According to PBEsol, CdZn2O3 (space group Cm) (+2% uniaxial strain along [010]) has a volume of 13.2 Å³ per atom.